{"compound": "HfZrO4", "space_group": "Pc", "system": "interstitial O, net spin 0 μB at charge 0 and 1 μB at charge -1", "method": "HISS", "remark": "a lower electronic state was found; one charge is never the lowest (negative U); such values missed their lab check", "vertical photoionization energy for electron emission from charge state -1 [eV]": 6.36}